Formula  Space group  System  Theory  Remark  Result
extra titanium atom in porous organosilicate glass (SiCOH) with a 2:3 methyl-to-Si ratio  -  charge +2, Fermi level at mid-gap, mean over cells' lowest sites  DFT-r2SCAN  not checked against measurements; the glass is a bond-switching model  solution energy relative to bulk Ti 2.35 eV; E$_{sol}$ vs. isolated Ti atom -2.30 eV
4H-SiC  P6$_{3}$mc  ($\mathrm{V_{C}}$–$\mathrm{P_{C}}$) defect complex, on the hexagonal site of C and the quasi-cubic site of C, net spin 0 μB at charge +1 and 1 μB at charge 0  DFT-HSE06  one charge is never the lowest (negative U); from an extrapolated curve; such barriers missed their lab check, and real ones can be far lower  height of the crossing point above the initial-state minimum in the configuration coordinate diagram, electron capture at q = +1 0.08 eV; hole capture barrier E$_{b}$ (classical, CCD, initial charge state q = 0) 1.41 eV
indium zinc oxide (amorphous, 2 In per 1 Zn)  -  O atom (bonded to 3 In and 1 Zn; 3.99 Å from the defect) at interstitial H (charge -1; as H on metal; nearest metals In at 1.9 Å, In at 1.9 Å, In at 2.5 Å, In at 3.1 Å and In at 3.4 Å)  DFT-r2SCAN  such values missed their lab check; a learned potential made the glass; the structure isn't a minimum in HSE06; usually not the lowest form at this charge; includes a lasting rearrangement of the glass; the sign means little, as η is near 1  ¹⁷O quadrupole coupling constant (C_Q) 2.52 MHz; electric-field-gradient (EFG) asymmetry η 0.93
layered hexagonal (held flat) Al0.75Sc0.25N with Zn on 8.33% of the cation sites and Hf on 8.33% of the cation sites  -  stress-free, one quasi-random Al28Sc12Hf4Zn4N48 cell  DFT (LDA)  not checked against measurements  lattice constant a 3.421 Å; c lattice parameter 4.290 Å
the gas-phase dissociative ionization e⁻ + MnCp(CO)(PF3) → MnCp(CO) + PF3⁺ + 2 e⁻  -  -  PBE0-D3(BJ)//ωB97X-D3(BJ)  not checked against measurements; a ground state's spin is unsure  thermochemical threshold at 0 K 12.05 eV
ZrSiO$_{4}$ in non-crystalline form  -  one Kr atom, at one cell's bottleneck, in a ring of 3 Zr, 2 Si and 5 O atoms, centred 2.14 Å from the nearest atom of the undisturbed glass, closest contact Kr to O 2.56 Å, at the transition state  r2SCAN+rVV10  a learned potential made the glass; bonds of the glass change  ω$_{harm}$ of the guest (highest mode, fixed host) 210 cm-1; rigid-host harmonic frequency ω of guest mode 2 (in descending order of frequency) 150 cm-1
one Nb atom on free-standing monolayer 1H-MoSe2 with O in place of one Se of the upper face  -  -  rev-vdW-DF2 on r2SCAN+rVV10 geometries  the same calculation in r2SCAN+rVV10 missed its lab check; at its deepest site the atom has taken the place of one Mo, which it pushed off; a lower state that displaces an atom of the sheet isn't counted  E$_{sheet}$ + E$_{free}$ atom − E$_{sheet}$+atom at the most stable site 4.22 eV; energy at the most stable site relative to an adatom on the pristine sheet -1.75 eV
hydroxylated HfO$_{2}$ (monoclinic) (-111), 2.3 terminal + 2.3 bridging OH/nm^2  -  reaction O-H* + Ru(EtCp)(dmpd) → O-Ru(EtCp)* + Hdmpd (first ligand exchange; dmpd = 2,4-dimethylpentadienyl), 1.31 nm² cell  HSE06-D3(BJ)//r2SCAN+rVV10  r2SCAN+rVV10 missed its lab check on barriers; the path ends above the lowest product, and the step's own rise may be far lower; the saddle may be that of another motion  effective energy barrier including the desorption step (largest climb from any state to any later state) 2.43 eV
GeS$_{2}$ in non-crystalline form  -  reaction Ge-S + NH3 → Ge-NH2 + H-S of one molecule with one Ge-S bond, at one 2.15 Å bond picked for a low transition state, with the attacked Ge bonded to 3 S, and the leaving S to 2 Ge at an angle of 105° to the bond, in the product  r2SCAN+rVV10  a learned potential made the glass; other bonds change too  Ge(attacked)–S(leaving) distance 3.60 Å; distance between the attacked Ge and the N of the molecule 1.82 Å; r(N_mol···H_transferred) 3.62 Å; distance d(S–H) between the leaving and transferred atoms 1.35 Å
GaSb (F-43m) at 6.25% Ge occupancy of the Sb site (1.1×10²¹ Ge atoms per cm³)  -  periodic array of neutral dopants, at the undoped r2SCAN+rVV10 lattice, no spin-orbit coupling  LAK on r2SCAN geometries  not checked against measurements  ΔE$_{V}$ on doping (host-core aligned) 0.108 eV; Bloch spectral weight of the VB edge 99 %; Ge share of the VB edge 4.1 %; ΔE$_{C}$ on doping (host-core aligned) 0.037 eV; conduction-band-edge spectral weight after doping 99 %; proportion of the CBM wavefunction residing on Ge 3.0 %
ZnO  -  ($\mathrm{V_{Zn}}$–$\mathrm{Si_{Zn}}$) defect complex, charge 0, C1 symmetry, atom: the defect's Si, with 4 O as neighbours  DFT-r2SCAN  further local modes may be missing  highest local vibrational mode (LVM) frequency with only this atom allowed to move 672 cm-1; ν̃_E (intermediate-stiffness axis, all other atoms fixed) 605 cm-1; lowest principal Einstein frequency of the atom with the rest of the lattice held fixed 590 cm-1
CaF2(111)  -  reaction Ca* + 2 F* + 2 HI(g) → Ca vacancy + CaI2(g) + 2 HF(g) at a top Ca atom (originally bonded to 7 F), 1.52 nm² cell  rev-vdW-DF2//r2SCAN+rVV10  r2SCAN+rVV10 missed its lab check on which materials etch  overall reaction energy per atom removed 5.61 eV
PH$_{3}$/NiAl(100) (Al-terminated)  -  -  rev-vdW-DF2  this method missed its lab check  energy of adsorption (negative = exothermic) -0.88 eV
interstitial hydrogen in amorphous indium hafnium zinc oxide (In:Hf:Zn = 3:1:2)  -  145-atom sample no. 3  r2SCAN + transition-state theory  a learned potential made the glass; not checked against measurements  kinetic isotope effect for diffusion, D$_{H}$/D$_{D}$, at 100 °C 1.4; kinetic isotope effect for diffusion, D$_{H}$/D$_{D}$, at 200 °C 1.4; kinetic isotope effect for diffusion, D$_{H}$/D$_{D}$, at 300 °C 1.5; kinetic isotope effect for diffusion, D$_{H}$/D$_{D}$, at 400 °C 1.5
C on As's site with added H near the interface of Al2O3 on As-terminated In0.5Ga0.5As(001)  -  3.8 Å into the In0.5Ga0.5As from interface 1, the upper As-terminated (001) face of In0.5Ga0.5As against Al2O3  DFT-HSE06  one site in one model; not checked against measurements  passivation energy ΔE$_{pass}$ w.r.t. molecular H$_{2}$ at E$_{F}$ − E$_{VBM}$ = E$_{g}$/2 in In$_{0.5}$Ga$_{0.5}$As (< 0 if exothermic) -0.88 eV
isolated slab of 6 cation layers cleaved from bulk rutile TiO$_{2}$ (P42/mnm) along the (110) plane  -  2×1 cell, bare, doped with 2 Sm for Ti and 1 O vacancy per 38 Å² cell, dopants in the outermost cation layer  LDA on r2SCAN+rVV10 geometries  not checked against measurements; includes a lasting rearrangement of the host  solution energy (taking up bixbyite Sm2O3 and giving off rutile TiO2) 0.194 eV per Sm; vacuum-level step change ΔΔE_vac (doped minus undoped, dopant side minus opposite side) -0.38 eV
gaseous V(O)Et3  -  name: triethyloxovanadium  binary-encounter-Bethe (BEB) theory on Hartree-Fock orbitals with an ωB97M-V threshold  not checked against measurements  maximum total electron ionization cross section σ$_{max}$ 21.2 Å²; electron kinetic energy at the ionisation cross-section peak (E$_{peak}$) 78 eV
oxygen interstitial close to the amorphous Al$_{2}$O$_{3}$/amorphous SiO$_{2}$ interface  -  4.7 Å into the amorphous Al2O3 from interface 1, bonded to 2 Al + 1 O at charge +1, bonded to 3 Al at charge -2  TASK  one site in one model; a metastable level in HSE06; the glass itself may hold the carrier; includes a wider rearrangement of the stack; the defect moves or rebonds away from this site; not converged with the cell's size; its depth differs with its charge; the same calculation in HSE06 missed its lab check  defect level (-1/-2) above E$_{V}$ of a-Al$_{2}$O$_{3}$ 0.59 eV
diamond (C)  -  ($\mathrm{Sn_{C}}$–$\mathrm{B_{C}}$) defect complex, charge 0, C3v symmetry, atom: the defect's B, with 3 C and 1 Sn as neighbours  DFT-r2SCAN  -  on-site IFC along the stiffest principal axis (rest of the lattice fixed) 43.6 eV/Å²; on-site force constant along the intermediate principal axis (all other atoms fixed) 42.7 eV/Å²; on-site force constant along the softest direction (all other atoms fixed) 42.0 eV/Å²
In-Ga-Zn oxide (amorphous, 1:1:2 metal atomic ratio)  -  O atom (bonded to 2 Ga and 1 Zn at 1.85 to 2.00 Å), defect-free, quenched sample 8  LAK on r2SCAN geometries  such values missed their lab check; a learned potential made the glass  ¹⁷O quadrupole coupling constant (C_Q) 4.34 MHz
bixbyite In$_{2}$O$_{3}$  Ia-3  ($\mathrm{Mg_{In}}$–$\mathrm{Mg_{In}}$) defect complex, in its lowest form at each charge  DFT-r2SCAN  the pair may not be bound; its two charges lie on unlike sites or axes; not checked against measurements  charge-state transition level (0/−2) referenced to the VBM 0.85 eV; pressure coefficient of the energy separation from the VBM up to the (0/-2) level 2 meV/GPa; linear pressure coefficient of E$_{CBM}$ − ε(0/-2) 32 meV/GPa
RuCp2 adsorbed on AlN(10-10), with one F on each top Al and one H on each top N  -  coverage 1.08 per nm², intact  rev-vdW-DF2//r2SCAN+rVV10  not checked against measurements  adsorption energy, defined as E(adsorbate/surface) − E(surface) − E(free adsorbate) -0.45 eV
third intermediate in the aqueous cleavage of the Si-Si bond of SiF3-Si(OH)3 (a cluster model of silicon) by HF2⁻  -  3 further explicit waters, etchant at 1 mol/L, associative path; at this point: with the bond broken and a new group on the center  B3LYP-D4/C-PCM  -  Si-Si bond distance (bond to the leaving group) 5.036 Å
indium gallium oxide (amorphous, 1 In per 5 Ga)  -  O atom (bonded to 3 Ga; 2.76 Å from the defect) at an O vacancy holding one H (charge -1; as H on metal; the missing O was bonded to 3 Ga; nearest metals Ga at 1.8 Å, Ga at 1.8 Å, Ga at 2.6 Å, Ga at 3.4 Å and Ga at 3.5 Å)  LAK on r2SCAN geometries  such values missed their lab check; a learned potential made the glass; metals trap two of the electrons, and in HSE06 such forms are almost never as stable as charge +1; includes a lasting rearrangement of the glass  ¹⁷O quadrupole coupling constant (C_Q) 5.14 MHz
amorphous InGaZnO4 of low density (5.24 g/cm³)  -  Ga atom (bonded to 4 O; 3.42 Å from the defect) at an O vacancy with one H 2.5 Å away (charge -1; as H on metal; the missing O was bonded to 1 In and 2 Zn; the metals nearest to the vacant site are Zn at 1.2 Å, In at 1.9 Å, Zn at 2.8 Å, Ga at 3.1 Å and Ga at 3.4 Å)  LAK on r2SCAN geometries  such values missed their lab check; a learned potential made the glass; metals trap two of the electrons, and in HSE06 such forms are almost never as stable as charge +1  C_Q(⁷¹Ga) -12.7 MHz
gaseous TeH(NiPr2)  -  name: (diisopropylamido)hydridotellurium  r2SCAN-D4//ωB97X-D3(BJ)  not checked against measurements  vertical IP 7.77 eV; adiabatic electron affinity (anion is a weakly bound complex of fragments) 1.03 eV; vertical detachment energy of the anion (weakly bound fragments) 2.27 eV
Rh(V) Σ11 (113)/[1-10] symmetric tilt grain boundary, fcc Rh host with V at the boundary  -  one solute atom per 0.84 nm²  DFT-PBEsol  the same calculation in r2SCAN missed its lab check  min E$_{seg}$ vs. substitutional solute in bulk Rh (E$_{seg}$ < 0: segregation favored) -0.04 eV
gaseous SnMe(CF3)  -  name: methyl(trifluoromethyl)tin  binary-encounter-Bethe (BEB) theory on G0W0 levels//ωB97X-D3(BJ)  not checked against measurements  total electron ionization cross section at 10 eV 0.177 Å²; total electron ionization cross section at 12 eV 0.699 Å²; total electron ionization cross section at 15 eV 1.55 Å²; total electron ionization cross section at 20 eV 3.84 Å²; total electron ionization cross section at 30 eV 7.57 Å²; total electron ionization cross section at 50 eV 10.9 Å²
gallium zinc oxide (amorphous, 5 Ga per 1 Zn)  -  Zn atom (neighbours O at 1.88, 1.95, 2.00 and 2.07 Å; nearest metal Ga at 2.98 Å; 2.33 Å from the defect) at interstitial H (charge +1; as a hydroxyl; nearest metals Ga at 2.3 Å, Zn at 2.3 Å, Ga at 2.6 Å, Ga at 2.7 Å and Ga at 2.8 Å)  HSE06 ΔSCF on r2SCAN geometries  not checked against measurements; a learned potential made the glass; includes a lasting rearrangement of the glass; without the cell's charged background, about 0.2 eV higher per unit of positive charge  Zn 2p core-level binding energy shift relative to the Zn average in the defect-free film -0.03 eV
cubic NbC  Fm-3m  B bound to the Nb vacancy, B next to 3 C  PBEsol on rescaled r2SCAN geometries  not checked against measurements  E$_{b}$ of interstitial B to the vacancy (no ZPE, E$_{b}$ > 0 for attraction) 3.44 eV; zero-point-corrected vacancy binding energy E$_{bind}$ of interstitial B (ZPE from r2SCAN, positive when binding is favorable) 3.45 eV
adsorbed HCO on Ir(111) with preadsorbed PF$_{3}$ at 2.9 per nm²  -  1.03 nm² cell  optB88-vdW//rev-vdW-DF2  the same calculation in rev-vdW-DF2 missed its lab check on clean surfaces  reaction energy to form it from the gases CH$_{4}$, H$_{2}$O and H$_{2}$ 1.08 eV; E$_{ads}$ − E$_{ads}$(clean surface), positive if weaker -0.02 eV
GaN  -  $\mathrm{Rh_{i}}$ defect, charge +1, spin 1, about C3v symmetry, nucleus: Rh with 6 N at 2.22 to 2.43 Å and 6 Ga at 2.29 to 2.61 Å, part of the defect and with the most spin  DFT-HSE06  transition-metal guests' couplings missed their lab check; the orbital term is left out, and may be large  isotropic ¹⁰³Rh hyperfine coupling a 57.7 MHz; anisotropic ¹⁰³Rh hyperfine constant b (A∥ = a + 2b) 2.17 MHz